First-principles data

When PdNiCo2Hf4 (Pmm2) ((2+2) SL) is calculated with r2SCAN, the enthalpy of formation is -0.44 eV per atom.